Calculated properties

According to DD-RSH-CAM, a silver interstitial defect (Agᵢ) in wurtzite cadmium selenide (P6₃mc) has a r_min(Ag–Se), charge state q = +1 of 2.77 angstrom.